PBEsol on HSE06 geometries gives Si on Al's site next to Si on Al's site in α-Al2O3 (R-3c) (charge +1, spin 1/2, about C1 symmetry, nucleus: Si with 3 O at 1.70 to 1.73 Å, part of the defect and with the most spin) (remark: this charge is never the stable one) an integrated spin magnetization in the atom's Voronoi volume of 0.468 electrons.
r2SCAN on HSE06 geometries gives Mn on Ga's site next to Sn on Ga's site in wurtzite GaN (P63mc) (charge +1, spin 2, about C1 symmetry, nucleus: Ga with 4 N at 1.94 to 1.95 Å, 3.18 Å from the atom with the most spin) an integrated spin magnetization in the atom's Voronoi volume of 0.012 electrons.
r2SCAN on HSE06 geometries gives Au substituting for Si in 3C-silicon carbide (F-43m) (3C polytype, charge +2, spin 1/2, about C3v symmetry, nucleus: Si with 4 C at 1.87 to 1.88 Å, 1.88 Å from the atom with the most spin, mean of 3 alike) an integrated spin magnetization in the atom's Voronoi volume of 0.005 electrons.
PBEsol on HSE06 geometries gives Ag substituting for Mg in magnesia (MgO) (charge +2, spin 1/2, about D4h symmetry, nucleus: Ag with 6 O at 2.02 to 2.17 Å, part of the defect and with the most spin) an integrated spin magnetization in the atom's Voronoi volume of 0.305 electrons.